Q: What does r2SCAN meta-GGA give for Pbcn HfO2 doped with Ta on 12.5% of cation sites, charge-compensated by vacancies on 3.12% of cation sites (cell and ions relaxed to zero stress, single Hf27Ta4O64 SQS cell) (remark: not checked against measurements)?
A: The shortest pseudocubic lattice parameter is 4.877 angstrom, the bpc (apc ≤ bpc ≤ cpc) is 5.214 angstrom and the largest pseudocubic lattice parameter is 5.743 angstrom.

Q: What does DFT (PBEsol) give for tetragonal (P42/nmc) Hf0.5Zr0.5O2 doped with 37.5 at.% Sn (cation basis) (cell and ions relaxed to zero stress, single Sn12Hf10Zr10O64 SQS cell) (remark: not checked against measurements)?
A: The shortest pseudocubic lattice parameter is 5.065 angstrom, the bpc (apc ≤ bpc ≤ cpc) is 5.067 angstrom and the largest pseudocubic lattice parameter is 5.335 angstrom.

Task: estimate the r2SCAN+rVV10 result for Al-doped monoclinic HfO2 (P21/c) with Al on 6.25% of cation sites and charge-compensating vacancies on 1.56% of O sites (in-plane cell vectors of the polar phase's (001) plane scaled by -3% biaxial strain, own orientation of lowest energy, one special quasi-random Hf30Al2O63 cell) (remark: not checked against measurements).
Answer: shortest pseudocubic lattice parameter 4.848 angstrom, bpc (apc ≤ bpc ≤ cpc) 5.066 angstrom and largest pseudocubic lattice parameter 5.370 angstrom

Q: What does r2SCAN meta-GGA give for tetragonal (P42/nmc) Hf0.5Zr0.5O2 doped with 6.25 at.% Ti (cation basis) (in-plane cell vectors of the polar phase's (111) plane scaled by +3% biaxial strain, own orientation of lowest energy, one special quasi-random Hf15Zr15Ti2O64 cell) (remark: not checked against measurements; the tetragonal cell is distorted, and is tetragonal only on average)?
A: The shortest pseudocubic lattice parameter is 5.095 angstrom, the bpc (apc ≤ bpc ≤ cpc) is 5.119 angstrom and the largest pseudocubic lattice parameter is 5.288 angstrom.

Task: estimate the r2SCAN meta-GGA result for tetragonal (P42/nmc) HfO2 co-doped with 6.25 at.% Lu and 6.25 at.% Ta (cation basis) (cell and ions relaxed to zero stress, single Hf28Lu2Ta2O64 SQS cell) (remark: not checked against measurements; the tetragonal cell is distorted, and is tetragonal only on average).
Answer: shortest pseudocubic lattice parameter 5.074 angstrom, bpc (apc ≤ bpc ≤ cpc) 5.074 angstrom and largest pseudocubic lattice parameter 5.214 angstrom

Task: estimate the DFT (PBEsol) result for antipolar Pbca-Hf0.5Zr0.5O2 with 3.12% of the host cations replaced by lanthanum and 3.12% by tantalum (cell and ions relaxed to zero stress, single Hf15Zr15LaTaO64 SQS cell) (remark: not checked against measurements).
Answer: shortest pseudocubic lattice parameter 5.024 angstrom, bpc (apc ≤ bpc ≤ cpc) 5.074 angstrom and largest pseudocubic lattice parameter 5.242 angstrom

Task: estimate the DFT (PBEsol) result for Gd,Ce-codoped m-Hf0.5Zr0.5O2 (P21/c), 6.25% Gd and 3.12% Ce per cation site, compensating V_O on 1.56% of O sites (cell and ions relaxed to zero stress, single Zr15Hf14Gd2CeO63 SQS cell) (remark: not checked against measurements).
Answer: shortest pseudocubic lattice parameter 5.166 angstrom, bpc (apc ≤ bpc ≤ cpc) 5.213 angstrom and largest pseudocubic lattice parameter 5.326 angstrom

Q: What does r2SCAN+rVV10 give for Ga-doped polar orthorhombic Hf0.5Zr0.5O2 (Pca2₁) with Ga on 6.25% of cation sites and charge-compensating vacancies on 1.56% of O sites (in-plane cell vectors of the polar phase's (111) plane scaled by +1% biaxial strain, own orientation of lowest energy, one special quasi-random Hf15Zr15Ga2O63 cell) (remark: not checked against measurements)?
A: The shortest pseudocubic lattice parameter is 5.041 angstrom, the bpc (apc ≤ bpc ≤ cpc) is 5.071 angstrom and the largest pseudocubic lattice parameter is 5.270 angstrom.

Q: What does r2SCAN+rVV10 give for antipolar orthorhombic (Pbca) ZrO2 doped with 9.38 cat.% Co, charge-compensated by oxygen vacancies on 4.69% of the O sites (cell and ions relaxed to zero stress, single Zr29Co3O61 SQS cell) (remark: not checked against measurements)?
A: The shortest pseudocubic lattice parameter is 5.045 angstrom, the bpc (apc ≤ bpc ≤ cpc) is 5.101 angstrom and the largest pseudocubic lattice parameter is 5.202 angstrom.

Q: What does r2SCAN meta-GGA give for monoclinic (P21/c) Hf0.5Zr0.5O2 with Be on 3.12% of the cation sites and compensating vacancies on 1.56% of the O sites (clamped to the polar phase's (111) plane at -2% biaxial strain, in its own lowest orientation, one quasi-random Zr16Hf15BeO63 cell) (remark: not checked against measurements; the monoclinic phase is strongly distorted)?
A: The shortest pseudocubic lattice parameter is 5.076 angstrom, the bpc (apc ≤ bpc ≤ cpc) is 5.146 angstrom and the largest pseudocubic lattice parameter is 5.340 angstrom.

Q: What does r2SCAN meta-GGA give for cation-anion co-doped m-HfO2 (P21/c), Al on 6.25% of cation sites, F on 3.12% of anion sites (cell and ions relaxed to zero stress, single Hf30Al2O62F2 SQS cell) (remark: not checked against measurements)?
A: The shortest pseudocubic lattice parameter is 5.104 angstrom, the bpc (apc ≤ bpc ≤ cpc) is 5.133 angstrom and the largest pseudocubic lattice parameter is 5.310 angstrom.

Task: estimate the r2SCAN meta-GGA result for antipolar Pbca-HfO2 with 6.25% of the host cations replaced by lanthanum and 3.12% by molybdenum (cell and ions relaxed to zero stress, single Hf29La2MoO64 SQS cell) (remark: not checked against measurements).
Answer: shortest pseudocubic lattice parameter 5.048 angstrom, bpc (apc ≤ bpc ≤ cpc) 5.101 angstrom and largest pseudocubic lattice parameter 5.255 angstrom